RbTaCl6 in Cmme, at 2.5 GPa by optB88-vdW (remark: doubtful) -> m_e* 3.00 m_0
SrPbTeO6 in P312 by DFT (PBEsol) -> m_e* 0.40 m_0